r2SCAN+D3(BJ)-ATM predicts that neutral interstitial vanadium in NaSrVF₆ (P312, No. 149) (27-site supercell, all Δμ = 0 relative to the elemental phases) has a formation energy of 0.89 eV.
DFT (r2SCAN) gives the neutral indium vacancy (site 1 of 3) in Ca₂RhIn₈ (P4/mmm, No. 123) (33-site supercell, all Δμ = 0 relative to the elemental phases) a formation energy of 0.78 eV.
hybrid DFT (HSE06) predicts that the neutral tungsten vacancy in WPd₆Zn (P4/mmm, No. 123) (32-site supercell, all Δμ = 0 relative to the elemental phases) (remark: doubtful: it includes the strain energy of another functional's geometry) has a formation energy of 1.10 eV.
SCAN+rVV10 gives a neutral Nb vacancy in Ta5NbN3 (R3) (36-atom cell, from the pure elements) (remark: doubtful: it includes the strain energy of another functional's geometry) a formation energy of 2.30 eV.
optB86b-vdW gives a neutral oxygen interstitial in Ca₃YAu₄ (Im3̄m, No. 229) (32-site supercell, all Δμ = 0 relative to the elemental phases) (remark: doubtful: it includes the strain energy of another functional's geometry) a formation energy of -3.57 eV.
MACE-MPA-0 (machine-learned potential) gives a neutral iridium-on-bismuth antisite defect in IrAgBi₂O₈ (P2/m, No. 10) (24-site supercell, all Δμ = 0 relative to the elemental phases) (remark: doubtful) a formation energy of 1.27 eV.
DFT (r2SCAN) gives a neutral tin-on-bismuth antisite defect in Au₂Ag₂SnBi (I4mm, No. 107) (30-site supercell, all Δμ = 0 relative to the elemental phases) a formation energy of -0.23 eV.
PET-MAD-S 1.6 (machine-learned potential) gives a neutral zinc-on-mercury antisite defect (site 1 of 3) in ordered Cd₀.₂Hg₀.₆Zn₀.₂Se (Imm2, No. 44) (30-site supercell, all Δμ = 0 relative to the elemental phases) a formation energy of -1.16 eV.
hybrid DFT (HSE06) gives a neutral Pt interstitial in ScPtZn (Cmcm) (36-atom cell, from the pure elements) (remark: doubtful: it includes the strain energy of another functional's geometry) a formation energy of 0.72 eV.
SevenNet-l3i5 (machine-learned potential) gives the neutral lanthanum vacancy in LaFe (P6₃/mmc, No. 194) (32-atom cell, Fe-rich growth conditions) (remark: doubtful: it relaxed to a cell whose proportions differ from the given one's by over 8%) a formation energy of 1.81 eV.
DFT-PBEsol predicts that the neutral selenium vacancy in Cu₂CdSnS₃Se (Cm, No. 8) (32-site supercell, all Δμ = 0 relative to the elemental phases) has a formation energy of 1.55 eV.
hybrid DFT (HSE06) gives neutral interstitial germanium in ordered Cd₂Ge₀.₅Si₀.₅O₄ (P2/m, No. 10) (28-site supercell, all Δμ = 0 relative to the elemental phases) (remark: doubtful: it includes the strain energy of another functional's geometry) a formation energy of 5.47 eV.
DFT-PBEsol predicts that a neutral Ge vacancy in Ti3Nb2Ge3 (P63/mcm) (32-atom cell, from the pure elements) has a formation energy of 3.90 eV.
MACE-MPA-0+D3(BJ) (machine-learned potential) gives a neutral Cd vacancy (site 1 of 3) in Cd3ZnS2Te2 (Pm) (32-atom cell, from the pure elements) a formation energy of 2.07 eV.
DFT (r2SCAN) predicts that a neutral arsenic-on-phosphorus antisite defect (site 1 of 4) in In₅GaP₄As₂ (P3m1, No. 156) (36-site supercell, all Δμ = 0 relative to the elemental phases) has a formation energy of 0.00 eV.
DFT (r2SCAN) predicts that the neutral arsenic vacancy (next to 4 Al) in InAl₅As₆ (C2, No. 5) (48-site supercell, all Δμ = 0 relative to the elemental phases) has a formation energy of 4.57 eV.
r2SCAN+D4 gives a neutral S vacancy in GaSI (Pmn21) (36-atom cell, from the pure elements) a formation energy of 3.21 eV.
DFT (r2SCAN) predicts that the neutral platinum vacancy in SrMgPt₂Sn (I4̄m2, No. 119) (25-site supercell, all Δμ = 0 relative to the elemental phases) has a formation energy of 2.17 eV.
PET-OMAD-S (machine-learned potential) gives a neutral N interstitial in W8Mo (I4/mmm) (27-atom cell, W-rich) a formation energy of 0.65 eV.
PET-OMAD-S (machine-learned potential) gives the neutral titanium vacancy (site 2 of 2) in TiMoSiC₃ (P3m1, No. 156) (48-site supercell, all Δμ = 0 relative to the elemental phases) a formation energy of 5.34 eV.
hybrid DFT (HSE06) predicts that a neutral niobium-on-tungsten antisite defect (site 2 of 3) in NbW₇ (R3̄m, No. 166) (32-atom cell, Nb-rich growth conditions) (remark: doubtful: it includes the strain energy of another functional's geometry) has a formation energy of -0.28 eV.
DFT-PBEsol predicts that the neutral aluminum vacancy in BaCaCuAl (R3m, No. 160) (28-site supercell, all Δμ = 0 relative to the elemental phases) has a formation energy of 1.00 eV.
optPBE-vdW predicts that neutral interstitial copper in CuInTe₂ (Pmn2₁, No. 31) (32-site supercell, all Δμ = 0 relative to the elemental phases) (remark: doubtful: it includes the strain energy of another functional's geometry) has a formation energy of 1.10 eV.
optB88-vdW gives a neutral H interstitial in TiSiC2 (P-4m2) (32-atom cell, from the pure elements) (remark: doubtful: it includes the strain energy of another functional's geometry) a formation energy of 0.78 eV.